DFT results

[scalar-relativistic r2SCAN] isolated neutral Co–Ni atom pair, lowest-energy electronic state found: highest occupied orbital energy (0.6 Å apart) = -4.94 eV, highest occupied orbital energy (0.7 Å apart) = -5.11 eV, highest occupied orbital energy (0.8 Å apart) = -5.33 eV, highest occupied orbital energy (0.9 Å apart) = -5.17 eV, highest occupied orbital energy (1 Å apart) = -4.33 eV, highest occupied orbital energy (1.1 Å apart) = -4.10 eV